Computed values

With B3LYP-D4/C-PCM, we obtain for the aqueous cleavage of the Si-O bond of Si(OSiH3)2(CH3)-OSiH3 (a cluster model of a low-k organosilicate) by HO2⁻ (keeping its O-O bond) (3 further explicit waters, etchant at 1 mol/L, associative path) (remark: this method missed its lab check) a Gibbs energy rise at 25 °C (between the two points that set ωB97M-V's barrier) of 64.7 kJ/mol.
Calculations on the aqueous cleavage of the Ga-P bond of GaCl2(H2O)-PH2 (a cluster model of GaP) by OH⁻ (3 further explicit waters, etchant at 1 mol/L, hydrolysis) with B3LYP-D4/C-PCM (remark: this method missed its lab check; the metal has fewer neighbors than in many solids, so may react far more easily than its film; the metal may hold too few waters; ωB97M-V's barriers on metals are below measured ones) yield a Gibbs energy rise at 25 °C (between the two points that set ωB97M-V's barrier) of 118.7 kJ/mol.
With B3LYP-D4/C-PCM, we obtain for the aqueous cleavage of the Si-N bond of Si(NH2)3-NH2 (a cluster model of silicon nitride) by water (helped by acetic acid) (3 further explicit waters, etchant at 1 mol/L, associative path) (remark: this method missed its lab check; ωB97M-V's Si-N barriers are far below those from measured etch rates) a Gibbs energy rise at 25 °C (between the two points that set ωB97M-V's barrier) of 26.1 kJ/mol.
Calculations on H3PO4-assisted hydrolysis of the Si–N bond in the silicon nitride cluster model Si(NHSiH3)(NH2)2-NHSiH3 in aqueous solution (3 further explicit waters, etchant at 1 mol/L, associative path) with B3LYP-D4/C-PCM (remark: this method missed its lab check; probably overstates the barrier, as another protonated group would leave first; ωB97M-V's Si-N barriers are far below those from measured etch rates) yield a Gibbs energy rise at 25 °C (between the two points that set ωB97M-V's barrier) of 24.7 kJ/mol.
Calculations on the oxidation by H2O2 in water of the Si–Ge bond in SiGe under native oxide (modeled as a Si(OSiH3)3-GeH3 cluster) (3 further explicit waters, etchant at 1 mol/L, multistep oxidation) with B3LYP-D4/C-PCM (remark: this method missed its lab check; ωB97M-V's barriers for Ge and SiGe are far above those from measured etch rates) yield a Gibbs energy rise at 25 °C (between the two points that set ωB97M-V's barrier) of 111.5 kJ/mol.
With B3LYP-D4/C-PCM, we obtain for aqueous-phase scission of the hafnium–oxygen bond in Hf(OH)3-OHf(OH)3 (a molecular model for HfO2) by HF (3 further explicit waters, etchant at 1 mol/L, a path on which the metal first binds the new group) (remark: this method missed its lab check; the metal has fewer neighbors than in many solids, so may react far more easily than its film; the metal may hold too few waters; ωB97M-V's barriers on metals are below measured ones; forms with a further bridge, which can be much lower, were left out) a Gibbs energy rise at 25 °C (between the two points that set ωB97M-V's barrier) of 49.4 kJ/mol.
With B3LYP-D4/C-PCM, we obtain for the Zn-O cleavage step in wet etching of In, Ga, Zn or Sn oxide (e.g. IGZO or ITO) with aqueous HF (cluster model Zn(OH)(H2O)2-OGa(OH)2(H2O)) (3 further explicit waters, etchant at 1 mol/L, a path on which the metal first binds the new group) (remark: this method missed its lab check; the metal has fewer neighbors than in many solids, so may react far more easily than its film; the metal may hold too few waters; ωB97M-V's barriers on metals are below measured ones; forms with a further bridge, which can be much lower, were left out) a Gibbs energy rise at 25 °C (between the two points that set ωB97M-V's barrier) of 30.5 kJ/mol.
With B3LYP-D4/C-PCM, we obtain for the aqueous cleavage of the Si-Cl bond of Si(OSiH3)2(OH)-Cl (a cluster model of SiO2 with leftover Cl) by F⁻ (3 further explicit waters, etchant at 1 mol/L, associative path) (remark: this method missed its lab check) a Gibbs energy rise at 25 °C (between the two points that set ωB97M-V's barrier) of 46.1 kJ/mol.
Calculations on Si–H bond scission by F⁻(aq) in the silicon model cluster SiH2(SiH3)–H (3 further explicit waters, etchant at 1 mol/L, associative path) with B3LYP-D4/C-PCM (remark: this method missed its lab check) yield a Gibbs energy rise at 25 °C (between the two points that set ωB97M-V's barrier) of 122.4 kJ/mol.
Calculations on the aqueous-phase scission of the Si-O linkage by HF2⁻ in the Si(OSiH3)2(CH3)-OSiH3 cluster representing an organosilicate low-κ dielectric (3 further explicit waters, etchant at 1 mol/L, associative path) with B3LYP-D4/C-PCM (remark: this method missed its lab check) yield a Gibbs energy rise at 25 °C (between the two points that set ωB97M-V's barrier) of 76.0 kJ/mol.
Calculations on the aqueous cleavage of the Si-O bond of Si(OH)3-OSiF3 (a cluster model of SiO2) by F⁻ (3 further explicit waters, etchant at 1 mol/L, associative path) with B3LYP-D4/C-PCM (remark: this method missed its lab check) yield a Gibbs energy rise at 25 °C (between the two points that set ωB97M-V's barrier) of 33.4 kJ/mol.
With B3LYP-D4/C-PCM, we obtain for the aqueous cleavage of the Si-N bond of Si(NHSiH3)2F-NHSiH3 (a cluster model of silicon nitride) by NH2OH (by its O) (3 further explicit waters, etchant at 1 mol/L, associative path) (remark: this method missed its lab check; ωB97M-V's Si-N barriers are far below those from measured etch rates) a Gibbs energy rise at 25 °C (between the two points that set ωB97M-V's barrier) of 73.6 kJ/mol.